We ran DFT (r2SCAN) on an O vacancy with added NH near the interface of amorphous HfO₂ on amorphous In₂O₃ (a-In₂O₃ side of interface 1, d = 1.3 Å) (remark: one site in one model; the glass itself may hold the carrier; the passivant doesn't stay bonded at the defect; includes a wider rearrangement of the stack; the same calculation in HSE06 missed its lab check) and found that its (+4/0) charge transition level above the VBM of amorphous In₂O₃ is 1.03 eV.